| crystal | space group | theory | Voigt–Reuss–Hill shear modulus [GPa] | VRH-averaged elastic modulus E [GPa] | elastic stiffness constant C11 [GPa] | elastic stiffness constant C12 [GPa] | elastic stiffness constant C13 [GPa] | elastic stiffness constant C33 [GPa] |
|---|---|---|---|---|---|---|---|---|
| Ag2CuSnS4 | I-42m | PET-OMat-S (machine-learned potential) | 17.01 | 46.52 | 67.30 | 50.53 | 53.52 | 82.35 |